Computed values

According to r²SCAN, Hf_V in Ta5VSn2 in P-4m2 (1 in 4) has a lattice constant a of 5.285 Å, a lattice constant c of 5.232 Å, a mean distance from the doped site to its 14 nearest neighbours of 3.107 Å and a change in volume per atom of 1.323 %.
At the GGA-PBEsol level, the (110) surface of Sc4ZrZn in P4/mmm (6.8 Å film) shows a work function of 3.29 eV.
At the HSE level, Vac_Ir^{×} (4-fold site) in Y2Ir3CoGa4 in P-4m2 (30-atom cell, from the pure elements) (remark: doubtful: it includes the strain energy of another functional's geometry) shows a defect formation energy of 1.54 eV.
At the HSE level, Cu substituting for Ga (site 2 of 3) in Ga7Te10 in R32 (1 in 14) shows a substitution energy of 0.58 eV.
According to PBEsol+U, a (010) slab of FeBi2SnO6 in P21/c (6.0 Å film) has an ionization potential of 4.67 eV.
At the r²SCAN level, In_Al in LaRhAl4Si2 in P4/mmm (1 in 16) shows a lattice constant a of 4.265 Å, a lattice constant c of 8.091 Å, a mean distance from the doped site to its 9 nearest neighbours of 2.848 Å and a change in volume per atom of 1.393 %.
At the r2SCAN+rVV10 level, Cu_Ni in Heusler LiNi2Ge (1 in 16) shows a density of states within about 0.4 eV of the Fermi level of 0.551 states/eV per atom.
At the SCAN+rVV10 level, Al substituting for Pb in Pb2TiNbO6 in Fm-3m (1 in 8) shows a density of states within about 0.4 eV of the Fermi level of 0.214 states/eV per atom.
At the r2SCAN+D3(BJ)-ATM level, Ta substituting for Ti (site 2 of 2) in Sr2Ti3O8 in C2/m (1 in 6) shows a net spin moment of the cell of 1 μB and a largest spin moment on one atom of 0.445 μB.
According to EAM (force field), a (110) slab of Ti2CoCu in Fm-3m (6.3 Å film) has a surface energy of 1.65 J/m².
At the rMS-RPBEl level, S_O in Li8NbO6 in R-3 (4.17% S) (remark: doubtful: a missing or small moment may come from starting with too little spin, or none) shows a density of states within about 0.4 eV of the Fermi level of 0.348 states/eV per atom.
At the r²SCAN level, a (110) slab of ScPt2In in P4/mmm (21.9 Å film) shows a mean distance to the nearest neighbour of 2.793 Å, a distance between the film's outermost nuclei of 20.11 Å and a shortest distance between two atoms of 2.688 Å.
According to PBEsol+DMFT, a (001) slab of Rh2Pt3 in I4/mmm (9.7 Å film) has a calculated band gap of 0.00 eV.
At the BEEF-vdW level, the (100) surface of ScSbTe in Pnma (15.0 Å film) shows a calculated band gap of 0.00 eV.
According to AM05, a (10-11) slab of Cu3Si2 in R-3m (9.3 Å film) has a density of states within about 0.2 eV of the Fermi level of 0.313 states/eV per atom.
At the GGA-PBEsol level, tetrataenite (NiFe) shows a density of states within about 0.2 eV of the Fermi level of 0.650 states/eV per atom, a mean Fermi velocity of 4.566 10⁵ m/s, a spin polarisation near the Fermi level of -29.81 % and a largest spin moment on one atom of 2.534 μB. When Fe0.5Ni0.5 (alloy, Fm-3m) is measured, the ordered moment is 2.54 μB (single crystal, for Fe, 300 K, disordered, neutron scattering).
At the PET-OMat-S (machine-learned potential) level, Ag substituting for Cu in ZrNiCuAl in F-43m (1 in 8) shows a substitution energy of 0.71 eV.
At the HSE level, Ga_Si (site 8 of 8) in Hf3W2Ti3Si8 in Pm (1 in 16) (remark: doubtful: the cells may differ in a second way, such as a distortion that only some of them made, so their differences needn't come from the stated change) shows a density of states within about 0.4 eV of the Fermi level of 0.343 states/eV per atom.
According to DFT-LDA, Co4Cu in P-6m2 has a density of states within about 0.4 eV of the Fermi level of 1.111 states/eV per atom, a spin polarisation near the Fermi level of -29.15 % and a largest spin moment on one atom of 1.544 μB.
At the vdW-DF3-opt1 level, the (100) surface of NbRhPtCu in I-4m2 (7.8 Å film) (remark: doubtful: it includes the strain energy of another functional's geometry) shows a surface energy of 2.79 J/m².
At the r2SCAN+SOC level, a (100) slab of Au3Ag7 in C2/m (14.4 Å film) (remark: doubtful: it includes the strain energy of another functional's geometry) shows a surface energy of 1.14 J/m².
At the HSE12 level, a (10-10) slab of YScN2 in R-3m (3.8 Å film) shows an ionization potential of 4.13 eV.
According to GGA-PBEsol, a (11-20) slab of Ta4SnC2P in P-6m2 (4.9 Å film) has a density of states within about 0.2 eV of the Fermi level of 0.568 states/eV per atom.
At the HLE16 level, a vanadium substitutional on zinc in ordered Hg0.75Zn0.25Te in R3m (1 in 4) (remark: doubtful: the moment doesn't fit the electron count, so bands are partly filled on this k-mesh) shows a net spin moment of the cell of 2.868 μB and a largest spin moment on one atom of 3.100 μB.
According to GGA-PBEsol, Sr3PSb in Pmmn has an energy of formation of -1.06 eV per atom.
At the GGA-PBEsol level, Zr3CoBi in P21/m shows a volume of 20.6 Å³ per atom.
According to BEEF-vdW, NiSe4S2F2 in Cm (remark: doubtful: it includes the strain energy of another functional's geometry) has an energy of mixing from NiS6F2 and NiSe6F2 in the P-1 structure of 10.74 meV/atom.
According to PET-OMAD-S (machine-learned potential), Ba6SeS4 in C2/m has a bulk modulus of 33 GPa.
According to r²SCAN, a neutral Al-on-C antisite (next to 6 Ti) in Ti3WAl2C2 in P3m1 (32-atom cell, from the pure elements) has a defect formation energy of 6.74 eV.
According to GGA-PBEsol, Pb_In (site 2 of 2) in In2Al5As5Sb2 in Cm (1 in 6) (remark: doubtful) has a net spin moment of the cell of 0.333 μB and a largest spin moment on one atom of 0.041 μB.
According to r²SCAN, S_F in Cs3H2F in I4/mmm (1 in 5) has a lattice constant a of 4.481 Å, a lattice constant c of 18.77 Å, a mean distance from the doped site to its 6 nearest neighbours of 3.373 Å and a change in volume per atom of 4.428 %.
According to HSE, Rh_Zr^{×} in ZrRhAs in P31m (27-atom cell, from the pure elements) (remark: doubtful: it includes the strain energy of another functional's geometry) has a defect formation energy of 2.65 eV.